DFT results

crystal, symmetry, system, theory, remark, result
Si(100)-(2×1) surface with one OH and one H per dimer and all OH groups aligned on one side of the row, -, "reaction aniline → NHPh* + H* (by N-H scission, opening one of the surface's Si-Si bonds), simulation cell cross-section 1.18 nm²", rev-vdW-DF2//r2SCAN+rVV10, not checked against measurements, reaction energy to the adsorbed products relative to the separated reactants (annealed surface) -0.73 eV
the aqueous cleavage of the Ge-O bond of Ge(OH)2F-OSiH3 (a cluster model of SiGe's oxide) by HF with H3O⁺, -, "3 further explicit waters, etchant at 1 mol/L, its parts already together, associative path", PBE0-D3(BJ)/SMD//B3LYP-D4, "this method missed its lab check; in ωB97M-V/SMD it lies below a neighboring minimum, so is no barrier from that side", "G(TS1) − G(separated reactants) for Ge–F bond formation with H transfer at 25 °C 31.1 kJ/mol; ΔG of TS2 vs. separated reactants (H transfer, 25 °C) 16.0 kJ/mol; G_rel (TS5, H transfer, 25 °C, zero at separated reactants) 24.3 kJ/mol"
4H-silicon carbide, #186, "O–O defect pair (Oᵢ–Oᵢ), 4H polytype, charge -1, spin 1/2, about C1 symmetry, nucleus: O with 3 Si at 1.75 to 1.91 Å, part of the defect, 2.1 Å from the atom with the most spin", hybrid DFT (HSE06), this charge is never the stable one, local p-channel spin population (PAW-sphere projection) 0.259 electrons
amorphous TiO₂ surface of 4.1 OH/nm² carrying the O-MoOF₃* product of the MoOF₄ step O-H* + MoOF₄ → O-MoOF₃* + HF, -, "reaction MoOF3* + H2 → MoHOF2* + HF, simulation cell cross-section 1.46 nm²", optB88-vdW//r2SCAN+rVV10, not checked against measurements; one patch of a glass that a learned potential made, "apparent barrier (transition state vs. separated reactants) 1.16 eV; final-state energy with products adsorbed, relative to reactants at infinite separation 0.76 eV; reaction energy from the separated reactants to the separated products 1.37 eV; desorption energy of the gaseous by-product 0.60 eV"